Calculated properties

Task: estimate the LDA result for ordered Cs0.5K0.5CaSb (Pmmm, #47) (remark: without LO-TO splitting).
Answer: top zone-centre optical mode 192 cm⁻¹